Computed values

Within PBEsol, a substitutional Te impurity at the Br site (site 2 of 2) in potassium strontium tin bromide K$_2$SrSnBr$_6$ [R3] (16.7% Te) (remark: doubtful) is found to have a M$_{tot}$ per cell of 0.500 Bohr magnetons and a maximum spin magnetic moment on a single atom of 0.236 Bohr magnetons.
Within r2SCAN+D3(BJ)-ATM, a substitutional Au impurity at the Ti site (site 1 of 2) in lanthanum titanium oxide La$_4$Ti$_3$O$_{12}$ [R$\bar{3}$] (1 in 6) is found to have an energy of substitution of 11.34 eV.
the calcium iridium platinum silicide Ca$_2$Ir$_3$PtSi$_4$ [C222] was studied in r2SCAN, where its a equals 5.762 Å, its b-axis lattice constant equals 5.771 Å and its lattice parameter c equals 10.11 Å.
The neutral Ni vacancy (12-fold site) in hafnium nickel silicide HfNi$_6$Si$_4$ [P$\bar{6}$m2] (33-atom cell) was studied in PBEsol (remark: doubtful: the average over energy may be far from the value at the Fermi level itself, and can even change the other way), where its mean density of states in a window of roughly ±0.4 eV centred on E$_F$ equals 0.474 states/eV per atom.
Within HSE12s+SOC, the (010) surface plane of potassium gold chloride K$_5$AuCl$_4$ [C2/m] (8.9 Å film) is found to have a theoretical energy band gap of 3.59 eV.
Within HISS, V$_5$Mo$_3$ intermetallic [P4/mmm] is found to have a mean density of states in a window of roughly ±0.2 eV centred on E$_F$ of 0.883 states/eV per atom.
A substitutional Sn impurity at the In site (next to 3 Co, 3 Cu and 3 In) in CoCuIn$_2$ intermetallic [P6/mmm] (1 in 18) was studied in r2SCAN, where its mean density of states in a window of roughly ±0.4 eV centred on E$_F$ equals 0.373 states/eV per atom, its spin polarization near the Fermi level equals -24.03 %, its M$_{tot}$ per cell equals 13.15 Bohr magnetons and its maximum spin magnetic moment on a single atom equals 1.645 Bohr magnetons.
The (100) surface plane of La$_3$Bi$_7$ intermetallic [Cmmm] (9.7 Å film) was studied in HISS, where its workfunction equals 4.16 eV.
A neutral Se interstitial in Y$_4$TeSe$_2$ [R$\bar{3}$m] (28-atom cell) was studied in HSE06, where its mean density of states in a window of roughly ±0.4 eV centred on E$_F$ equals 0.386 states/eV per atom.
ordered In$_{0.25}$Al$_{0.75}$P [Cm] was studied in PBEsol, where its E$_f$ equals -0.47 eV/atom.
Within mBEEF, GaAlNAs [Pmn21] is found to have a mean density of states in a window of roughly ±0.2 eV centred on E$_F$ of 0.040 states/eV per atom.
Within r2SCAN-L, LaRhAl5 [P4/mmm] is found to have a mean density of states in a window of roughly ±0.4 eV centred on E$_F$ of 0.292 states/eV per atom.
the niobium cobalt germanide NbCoGe [Pnma] was studied in PBEsol, where its theoretical energy band gap equals 0.00 eV.
Within PBEsol, the (10$\bar{1}$1) surface plane of Mo$_6$Ni$_7$ intermetallic [R$\bar{3}$m] (8.0 Å film) is found to have a theoretical energy band gap of 0.00 eV.
Within r2SCAN, the (100) surface plane of VCr$_7$ intermetallic [I4/mmm] (4.0 Å film) is found to have a surface energy of 3.42 J/m².
Within PBEsol, a substitutional Sb impurity at the Ni site in V$_3$Ni intermetallic [Pm$\bar{3}$n] (12.5% Sb) is found to have a mean density of states in a window of roughly ±0.4 eV centred on E$_F$ of 1.282 states/eV per atom.
Within PBEsol, Zr$_8$Rh intermetallic [I4/mmm] is found to have a volume per atom of 20.8 Å^3/atom.
Within LMBJ, Sr$_2$CuP$_2$O$_8$ [C2/m] (remark: not the ground state) is found to have a maximum spin magnetic moment on a single atom of 0.820 Bohr magnetons.
Sc$_4$SiPS$_2$(100) surface [I$\bar{4}$m2] (7.9 Å film) was studied in r2SCAN+rVV10, where its theoretical energy band gap equals 0.00 eV.
ordered SnHf$_{0.25}$Zr$_{0.75}$S$_3$ [Pm] was studied in PET-OMAD-S (machine-learned potential), where its K$_0$ equals 30 GPa.
The neutral Se vacancy (next to 2 Hf and 1 Ta) in hafnium tantalum tin selenide HfTaSnSe$_6$ [Cm] (27-atom cell) was studied in BEEF-vdW, where its mean density of states in a window of roughly ±0.4 eV centred on E$_F$ equals 0.247 states/eV per atom.
Within PBEsol, the (110) surface plane of Ir$_2$PdGa$_3$ intermetallic [P4/mmm] (4.1 Å film) is found to have a mean density of states in a window of roughly ±0.2 eV centred on E$_F$ of 0.877 states/eV per atom.
Within r2SCAN, a substitutional Te impurity at the Sb site (next to 3 Al and 1 Ga) in Ga$_6$AlAs$_5$Sb$_2$ [P1] (1 in 6) (remark: doubtful) is found to have an energy of substitution of 0.10 eV.
Within r2SCAN, the (110) surface plane of Au$_3$Ag$_2$ intermetallic [P4/m] (4.5 Å film) is found to have a mean density of states in a window of roughly ±0.2 eV centred on E$_F$ of 0.214 states/eV per atom.
Within ωB97X, a substitutional Cs impurity at the K site in KIBr$_6$ [C2/m] (1 in 4) is found to have a theoretical largest gap near E$_F$ of 5.991 eV and a theoretical HOMO-LUMO gap of 5.991 eV.
Within PBEsol, Au$_3$Cu$_{12}$Zn$_{10}$Ag$_2$ intermetallic [Fmm2] (middle pair) is found to have a mean density of states in a window of roughly ±0.4 eV centred on E$_F$ of 0.303 states/eV per atom.
Sc$_4$RuIr$_3$ intermetallic [I4/mmm] was studied in r2SCAN+D3(BJ)-ATM+SOC, where its mean density of states in a window of roughly ±0.4 eV centred on E$_F$ equals 0.285 states/eV per atom.
A substitutional Y impurity at the Nb site in NbAu$_2$ intermetallic [P6/mmm] (1 in 9) was studied in vdW-DF-cx, where its mean density of states in a window of roughly ±0.4 eV centred on E$_F$ equals 0.349 states/eV per atom.
The (100) surface plane of SrMgAg$_5$ intermetallic [I$\bar{4}$m2] (7.2 Å film) was studied in r2SCAN+SOC, where its theoretical energy band gap equals 0.00 eV.
Within r2SCAN+SOC, a substitutional Zn impurity at the Co site (site 5 of 5) in Co$_5$Ag$_3$ intermetallic [P3m1] (20% Zn) is found to have a mean density of states in a window of roughly ±0.4 eV centred on E$_F$ of 0.690 states/eV per atom, a M$_{tot}$ per cell of 7.362 Bohr magnetons, a maximum spin magnetic moment on a single atom of 1.953 Bohr magnetons and a largest magnitude of the atomic orbital moment μ$_L$ of 0.110 Bohr magnetons.
Within HISS, Nb$_2$FeGa$_3$ intermetallic [P6$_3$/mmc] is found to have a theoretical energy band gap of 0.00 eV.
Zr$_4$CrZn$_3$ intermetallic [P4/mmm] was studied in PBEsol, where its K$_0$ equals 122 GPa.